{"formula": "SrInP", "sg": "P4/nmm, No. 129", "xc": "r²SCAN+rVV10", "second-order elastic constant C11 [GPa]": 76.8, "second-order elastic constant C12 [GPa]": 35.0, "second-order elastic constant C13 [GPa]": 11.2, "second-order elastic constant C33 [GPa]": 98.7, "second-order elastic constant C44 [GPa]": 19.6, "second-order elastic constant C66 [GPa]": 40.4}